DFT results

Compound  Space group  System  Method  Calculated smallest direct gap [eV]
Pb5S4Se  I4/mmm  (100) surface, 4.2 Å film  vdW-DF-C09  1.810